Calculated properties

At the r2SCAN level, Ca3Sr5N4Se in Cm, no. 8 (remark: doubtful: the cell and its end members may not have kept one structure) shows an excess enthalpy over a mechanical mixture of F-43m Ca8N4Se and F-43m Sr8N4Se of -15.39 meV per atom.